1. VSCl [C2/m]: r2SCAN+rVV10 volume 18.3 Å³ per atom
2. Ru2MnMg [R-3m]: CHGNet 0.3.0 (machine-learned potential) volume 13.9 Å³ per atom
3. Al4Ag2PtIr [P4mm], uniaxially strained by +1.5% along [100]: hybrid DFT (HSE06) volume 15.3 Å³ per atom
4. GaCu6Pt [P-6m2]: DFT (PBEsol) volume 12.2 Å³ per atom
5. CrPt5 [P4/mmm]: MS1 (remark: doubtful) volume 14.3 Å³ per atom
6. La5N4As [Immm]: DFT (r2SCAN) volume 20.9 Å³ per atom
7. Al2AuPd [P-3m1]: PET-MAD-S 1.6 (machine-learned potential) volume 17.5 Å³ per atom
8. Al5SiS4 [I4/m]: DFT (r2SCAN) (remark: doubtful: this method may have relaxed the cell to another structure than the given one) volume 18.5 Å³ per atom
9. GaZn2Au8 [C2/m]: MACE-MPA-0 (machine-learned potential) volume 17.5 Å³ per atom
10. SrCoNiP2 [F222], F222 order: DFT (r2SCAN) volume 16.7 Å³ per atom
11. Rb3ClBr2 [P-3m1]: DFT (PBEsol) volume 38.3 Å³ per atom
12. Co2La [Fd-3m], spin-unpolarized: DFT (PBEsol) volume 15.1 Å³ per atom